Simulation summary

YNb2Ru3 [P4/mmm] by r2SCAN+SOC -> average DOS within approximately ±0.2 eV of the Fermi level 0.779 states/eV per atom
Cu2GeSSe2(100) surface [Cmc2_1, #36], thickness t = 17.3 Å by vdW-DF2 -> ionization energy 5.2 eV
Nb2CN [P-6m2, #187], neutral N on the C site (NC), supercell size: 32 atoms by PBEsol+D3(BJ)-ATM -> average DOS within approximately ±0.4 eV of the Fermi level 0.367 states/eV per atom
ordered BaPt2As0.75P0.25 [C222, #21] by r²SCAN -> mean separation ⟨d⟩ between arsenic and its 4 closest neighbors 2.418 Å
La3AlO [Pm-3m, #221], neutral H interstitial defect (H_i), supercell size: 40 atoms by HISS -> average DOS within approximately ±0.4 eV of the Fermi level 0.470 states/eV per atom
LaCoIr [Imma, #74] by PBEsol -> longitudinal sound speed in the polycrystalline material 4.227 km/s, polycrystalline transverse sound velocity 1.952 km/s, elastic Debye temperature θD 254.8 K
Cr3Pd [Pm-3n, #223] by PBEsol+DMFT -> computed bandgap energy 0.0 eV
RuAsS [P2_1, #4] by PBEsol -> volume per atom 16 Å^3/atom
MgY4AuZn2 [R-3m, #166], neutral Y on the Mg site (YMg), 32-atom cell, chemical potentials of the pure elements by r²SCAN -> formation energy E_f 1.3 eV
Y3RhAl3Sn2 [P31m, #157], neutral Y self-interstitial (Y_i), 27-atom cell, chemical potentials of the pure elements by r²SCAN (remark: doubtful: a label or description may not fit the structure that was computed) -> formation energy E_f 3.5 eV
Zr4SiC2 [Cmcm, #63], P atom occupying a C lattice site (PC), 1/8 substitution by PBEsol (remark: doubtful: it relaxed to a cell whose proportions differ from the given one's by over 8%) -> substitution energy E_sub -0.7 eV
YPd8Ga4 [C2/m, #12], Hg atom occupying a Ga lattice site (HgGa), 1/8 substitution by MACE-MPA-0 (machine-learned potential) -> substitution energy E_sub 1.6 eV
MgMnAu2 [Fm-3m] by r²SCAN -> computed bandgap energy 0.0 eV
Hf4SnC2Bi [P-6m2, #187], Al atom occupying a Sn lattice site (AlSn), 1/4 substitution by vdW-DF3-opt2 (remark: doubtful: it includes the strain energy of another functional's geometry) -> substitution energy E_sub 0.3 eV
Na2NiO2 [Cmc2_1, #36], Ga atom occupying a Ni lattice site (GaNi), 1/6 substitution by r2SCAN+rVV10 -> total spin magnetic moment of the cell 1 Bohr magnetons, maximum atom-resolved spin moment 0.502 Bohr magnetons
In4Sn5(010) surface [C2/m, #12], thickness t = 4.8 Å by r²SCAN -> E_surf 0.3 J/m2